First-principles data

## InTlK₂O₄ (No. 10), neutral Tl vacancy defect, relative to the pure elements, supercell of 32 atoms
r2SCAN+D3(BJ)-ATM results
formation energy: 6.73 eV

## In₂ZnPdPt₂Ti₃ (No. 38), neutral Pt vacancy defect, relative to the pure elements, supercell of 27 atoms
DFT-PBEsol results
formation energy: 3.39 eV

## Ba5Ga2Al3Sn (P-6m2), neutral Ga-on-Sn antisite, 44-atom cell, from the pure elements
DFT-r2SCAN results
formation energy: 1.47 eV

## AlIn₅As₅Sb (No. 156), neutral As vacancy defect (site 1 of 5), relative to the pure elements, supercell of 36 atoms
DFT-r2SCAN results
remark: doubtful
formation energy: 2.64 eV

## MoWTi₂Te₈ (No. 187), neutral Te antisite on the W site, relative to the pure elements, supercell of 48 atoms
OFR2 results
remark: doubtful: it includes the strain energy of another functional's geometry
formation energy: 2.48 eV

## Sn₂Hf₃Se₅Te₅ (No. 1), neutral Se vacancy defect (site 5 of 5), relative to the pure elements, supercell of 30 atoms
TM results
remark: doubtful: it includes the strain energy of another functional's geometry
formation energy: 3.46 eV

## In5AsSb4 (Cm), neutral Sb vacancy (site 2 of 2), 30-atom cell, from the pure elements
DFT-r2SCAN results
formation energy: 2.68 eV

## In₅PdCa (No. 123), neutral In vacancy defect (12-fold site), relative to the pure elements, supercell of 28 atoms
DFT-HSE06 results
remark: doubtful: it includes the strain energy of another functional's geometry
formation energy: 1.00 eV

## Cu₂BaGeS₃Se (No. 1), neutral Se vacancy defect, relative to the pure elements, supercell of 32 atoms
DFT-PBEsol results
formation energy: 1.52 eV

## ZrI₂Cl (No. 38), neutral I vacancy defect (site 3 of 3), relative to the pure elements, supercell of 32 atoms
rVV10 results
formation energy: 3.41 eV

## NaTaO₃ (sodium tantalum oxide) (No. 63), neutral Ta antisite on the Na site (4-fold site), relative to the pure elements, supercell of 40 atoms
WC results
remark: doubtful: it includes the strain energy of another functional's geometry
formation energy: 4.23 eV

## Ca8As5Se (I-4), neutral Ca vacancy (site 1 of 2), 28-atom cell, from the pure elements
r2SCAN+SOC results
remark: doubtful: it includes the strain energy of another functional's geometry
formation energy: 3.57 eV

## TiNbC2 (P4/mmm), neutral Ti vacancy, 32-atom cell, from the pure elements
PET-MAD-S 1.6 (machine-learned potential) results
formation energy: 6.65 eV

## spinel MnYb₂S₄, neutral Yb vacancy defect, relative to the pure elements, supercell of 28 atoms
PET-OMat-S (machine-learned potential) results
formation energy: 7.88 eV

## Sc8C3N (R-3m), neutral Sc vacancy (next to 3 C), 24-atom cell, from the pure elements
DFT-HSE06 results
remark: doubtful: it includes the strain energy of another functional's geometry
formation energy: 4.76 eV

## Ga4Al4Te3Se5 (P3m1), neutral Se vacancy (site 3 of 5), 48-atom cell, from the pure elements
rVV10 results
formation energy: 3.61 eV